Calculated properties

## monoclinic Cu2GaY2 in No. 15, (010) face, film thickness 8.1 Å
r2SCAN+SOC results
electronic density of states near the Fermi level (within about 0.2 eV): 0.778 states/eV per atom